MgBe2(PO4)2 (space group C2/c), gap: HSE06, wavelength: 589, thickness: 500
functional: DFT-r2SCAN
calculated Kane energy at the minimum direct band gap: 0.00 eV

cubic Mg3Al2Si3O12 (space group Ia-3d), gap: HSE06, wavelength: 589, thickness: 500
functional: DFT-r2SCAN
calculated Kane energy at the minimum direct band gap: 0.00 eV

Li6MgTe4 (space group Cmcm), gap: HSE06, wavelength: 589, thickness: 500
functional: r²SCAN+rVV10
calculated Kane energy at the minimum direct band gap: 0.14 eV

trigonal Al5Si4C4N5 (space group P3m1), gap: HSE06, wavelength: 589, thickness: 500
functional: r²SCAN+rVV10
calculated Kane energy at the minimum direct band gap: 0.02 eV

Ca3(BO3)2 (space group R-3c), gap: HSE06, wavelength: 589, thickness: 500
functional: DFT-r2SCAN
calculated Kane energy at the minimum direct band gap: 0.01 eV

tetragonal K2TaNbO6 (space group P4mm), gap: HSE06, wavelength: 589, thickness: 500
functional: DFT-r2SCAN
calculated Kane energy at the minimum direct band gap: 3.50 eV

orthorhombic H2SiCO (space group Cmc2_1), gap: G0W0, wavelength: 193, thickness: 500
functional: r²SCAN+rVV10
calculated Kane energy at the minimum direct band gap: 0.64 eV

triclinic LaMgBePN4 (space group P1), gap: HSE06, wavelength: 589, thickness: 500
functional: DFT-r2SCAN
calculated Kane energy at the minimum direct band gap: 0.04 eV

triclinic Li2V7Si4S16 (space group P1), gap: HSE06, wavelength: 589, thickness: 500
functional: r²SCAN+rVV10
calculated Kane energy at the minimum direct band gap: 0.00 eV

triclinic HgC12F23 (space group P-1), gap: HSE06, wavelength: 589, thickness: 500
functional: DFT-r2SCAN
calculated Kane energy at the minimum direct band gap: 0.17 eV

enargite-type copper(I) tetrathiophosphate, gap: HSE06, wavelength: 589, thickness: 500
functional: DFT-r2SCAN
calculated Kane energy at the minimum direct band gap: 0.94 eV

monoclinic Sn3V4O16 (space group C2/m), gap: HSE06, wavelength: 589, thickness: 500
functional: DFT-r2SCAN
calculated Kane energy at the minimum direct band gap: 0.00 eV